Computed values

[r2SCAN on r2SCAN+rVV10 geometries] bare Cu(111), surface Cu atom (bonded to 9 Cu, and to N of the adsorbate; 0.1 Å above the adsorbate-free surface's top heavy atom; one of 2 alike) beside intact adsorbed NF2, coverage 1.14 per nm²: Bader charge of Cu (ground state) = 0.17 e, Bader charge of Cu (with the core hole, counting its charge) = 0.65 e